Simulation summary

With DFT (PBEsol), we obtain for a Zn_{In} center in Fr2AgInCl6 in Fm-3m, No. 225 (sublattice concentration 1/4) (remark: doubtful) a net spin moment of the cell of 0.223 μB and a largest spin moment on one atom of 0.028 μB.
Calculations on an Ag_{Si} center in Mg2SiO4 (magnesium orthosilicate) in P-3m1, No. 164 (sublattice concentration 1/4) with LAK yield a net spin moment of the cell of 1 μB and a largest spin moment on one atom of 0.654 μB.
Calculations on a Mo_{Nb} center in NbOI3 (niobium oxytriiodide) in C2, No. 5 (sublattice concentration 1/6) with DFT (PBEsol) yield a net spin moment of the cell of 1 μB and a largest spin moment on one atom of 0.826 μB.
Calculations on Ca2Ni2OF11 in P1 (far pair) with DFT (PBEsol) yield a net spin moment of the cell of 2 μB, a largest spin moment on one atom of 0.756 μB and an interaction energy of the pair (negative for attraction) of -0.011 eV.
Calculations on a neutral Cu interstitial in LaPO4 in P6222 (36-atom cell) with DFT-LDA yield a net spin moment of the cell of 1 μB and a largest spin moment on one atom of 0.710 μB.
With r2SCAN+rVV10, we obtain for a Pb_{Y} center (site 1 of 2) in cubic yttrium oxide (sublattice concentration 1/16) a net spin moment of the cell of 1 μB and a largest spin moment on one atom of 0.203 μB.
Calculations on an Ag_{Hg} center in Cu2HgO4 in I41/a, No. 88 (sublattice concentration 1/4) with vdW-DF yield a net spin moment of the cell of 1 μB and a largest spin moment on one atom of 0.228 μB.
With r2SCAN+D3(BJ), we obtain for Rb substituting for Sr in Sr2SnO4 in Cmce (1 in 8) a net spin moment of the cell of 1 μB and a largest spin moment on one atom of 0.574 μB.
Calculations on a Si_{Se} center in wurtzite zinc selenide in P63mc, No. 186 (sublattice concentration 1/18) with DFT-LDA (remark: doubtful) yield a net spin moment of the cell of 0.246 μB and a largest spin moment on one atom of 0.102 μB.
Calculations on Cd substituting for Cu in Sc4AgCu in P4/mmm (1 in 4) with DFT (PBEsol) (remark: doubtful) yield a net spin moment of the cell of 6.712 μB.
Calculations on a Pt_{Ga} center in chalcopyrite copper gallium sulfide (sublattice concentration 1/8) with DFT (PBEsol) (remark: doubtful: the moment doesn't fit the electron count, so bands are partly filled on this k-mesh) yield a net spin moment of the cell of 1.22 μB and a largest spin moment on one atom of 0.317 μB.
With DFT (PBEsol), we obtain for a neutral V_{Ca} center in CaCu2SiS4 in I-42m, No. 121 (32-atom simulation cell) (remark: doubtful) a net spin moment of the cell of 0.173 μB and a largest spin moment on one atom of 0.010 μB.
With DFT-LDA, we obtain for Cu2As2ClF9 in P1, No. 1 (distant pair) (remark: not the ground state) a net spin moment of the cell of 0.000 μB and a largest spin moment on one atom of 0.000 μB.
Calculations on a Li_{Cu} center in SrCuF4 in I4/mcm, No. 140 (sublattice concentration 1/4) with DFT (PBEsol) yield a net spin moment of the cell of 2 μB and a largest spin moment on one atom of 0.531 μB.
With r2SCAN+rVV10, we obtain for a Pb_{P} center (site 1 of 5) in BeP2 (beryllium diphosphide) in C2/c, No. 15 (sublattice concentration 1/16) (remark: doubtful) a net spin moment of the cell of 0.086 μB and a largest spin moment on one atom of 0.011 μB.
Calculations on a S_{I} center in CaMn2I6 in P-31m, No. 162 (sublattice concentration 1/18) with r2SCAN+rVV10 yield a net spin moment of the cell of 29 μB and a largest spin moment on one atom of 4.634 μB.
With DFT-LDA, we obtain for a neutral V_{S} center (site 3 of 4) in pseudo-hollandite TlCr5S8 (28-atom simulation cell) (remark: not the ground state) a net spin moment of the cell of 31.98 μB and a largest spin moment on one atom of 3.673 μB.
Calculations on a neutral Mn_{i} center in rosiaite-type manganese antimonate (27-atom simulation cell) with DFT (PBEsol) yield a net spin moment of the cell of 20 μB and a largest spin moment on one atom of 4.125 μB.
Calculations on a neutral V_{Li} center in ordered Rb0.5Li0.5Br in Immm, No. 71 (40-atom simulation cell) with WC yield a net spin moment of the cell of 1 μB and a largest spin moment on one atom of 0.391 μB.
Calculations on a Cd_{Bi} center (site 1 of 2) in MnBi2GeS6 in R3, No. 146 (sublattice concentration 1/6) with AM05 (remark: not the ground state; doubtful: the moment doesn't fit the electron count, so bands are partly filled on this k-mesh) yield a net spin moment of the cell of 10.23 μB and a largest spin moment on one atom of 3.802 μB.
With HLE17, we obtain for a neutral Np_{Na} center (site 2 of 3) in Na5NpO6 in C2/m, No. 12 (36-atom simulation cell) a net spin moment of the cell of 6.001 μB and a largest spin moment on one atom of 2.858 μB.
With PBEsol+SOC, we obtain for a Hg_{Li} center in LiNbO3-type LiUO3 (sublattice concentration 1/8) (remark: doubtful) a net spin moment of the cell of 4.905 μB, a largest spin moment on one atom of 0.714 μB and a largest orbital moment on one atom, in size of 1.046 μB.
Calculations on a neutral V_{Cl} center in Ba2NiTe4O10Cl2 in P-1, No. 2 (38-atom simulation cell) with r2SCAN meta-GGA yield a net spin moment of the cell of 3 μB and a largest spin moment on one atom of 1.645 μB.
Calculations on a Cr_{Zn} center in zinc-blende ZnS in F-43m, No. 216 (sublattice concentration 1/16) with DFT-LDA yield a net spin moment of the cell of 4 μB and a largest spin moment on one atom of 3.686 μB.